{"compound": "Cs4Tl3Ni2F11", "space_group": "I4/mmm", "method": "r2SCAN+U", "net magnetization [μB per atom]": 0.00}
{"compound": "TlCuTiF7", "space_group": "P-1", "method": "r2SCAN+U", "D_calc [g/cc]": 5.33, "E_hull (compound itself excluded from the hull) [meV atom⁻¹]": 37}
{"compound": "Tl4MoO5", "space_group": "I-4", "method": "r²SCAN", "ΔE_f [eV per atom]": -1.29}
{"compound": "Mn2FeCoSb4", "space_group": "P2/m", "method": "GGA-PBE", "cell volume per atom [Å^3/atom]": 18.5}
{"compound": "Co3Pt", "space_group": "I4/mmm", "method": "r²SCAN", "net magnetization [μB per atom]": 1.56}
{"compound": "Ac2CoMnO6", "space_group": "C2/m", "system": "element: Mn", "method": "PBEsol+U+V (U and V by linear response)", "highest PBEsol+U+V on-site magnetic moment [μ_B]": 2.95}
{"compound": "RuPb2H6", "space_group": "Fm-3m", "method": "r²SCAN", "computed electronic band gap [eV]": 1.73}
{"compound": "Ca5SiAs2", "space_group": "Ama2", "method": "r²SCAN", "ΔE_f [eV per atom]": -1.05}